Simulation summary

A recoiling Sb atom in Sb2Te3 (tetradymite structure, bonded to 6 Te, 140-atom cell at 0 K, at r2SCAN+rVV10's lattice, kicked along [-1 0.13 0.87 0.07], 18° from pointing at a bonded neighbour, on a line that passes 0.9 Å from the Te atom 2.8 Å ahead) was studied in r²SCAN molecular dynamics (remark: not checked against measurements), where its stored energy of the relaxed damage for a recoil energy of 32.6 eV equals 3.13 eV and its stored energy of the relaxed damage for a recoil energy of 35.7 eV equals 3.89 eV.
Within HSE06 on r²SCAN geometries, a recoil event initiated on the tungsten sublattice of tungsten disulfide (2H, bonded to 6 S, 150-atom periodic cell, 0 K, lattice optimised with r2SCAN+rVV10, four-index PKA direction [-1 0.5 0.5 0.29], 24° from the closest bond, path 1.0 Å from the S atom lying 2.2 Å ahead, ER = 20.6 eV (single run)) (remark: not checked against measurements) is found to have a stored energy E_stored of the displacement damage after structural relaxation of 10.28 eV.
A recoil event initiated on the molybdenum sublattice of molybdenum disulfide (2H, bonded to 6 S, 150-atom periodic cell, 0 K, lattice optimised with r2SCAN+rVV10, four-index PKA direction [-0.32 1 -0.68 -0.47], 16° from the closest bond, path 0.7 Å from the S atom lying 2.3 Å ahead, ER = 22.6 eV (single run)) was studied in HSE06 on r²SCAN geometries (remark: not checked against measurements), where its stored energy E_stored of the displacement damage after structural relaxation equals 6.06 eV.
Within RPBE on r²SCAN geometries, a recoil event initiated on the gallium sublattice of gallium nitride (No. 186) (wurtzite, PKA bonded to 4 N, 192-atom supercell at 0 K, recoil along [-0.52 1 -0.48 0.13], 41° from the nearest bond direction, impact parameter 0.5 Å to the Ga atom 3.2 Å ahead, single trajectory at 46.9 eV recoil energy) (remark: not checked against measurements) is found to have a stored energy E_stored of the displacement damage after structural relaxation of 15.17 eV.